Computed values

compound  symmetry  case  method  density of states N(E) averaged over approximately EF ± 0.2 eV [states/eV per atom]
Te3Ti  P21/m  -1.5% axial strain in the [100] direction  optB88-vdW  0.345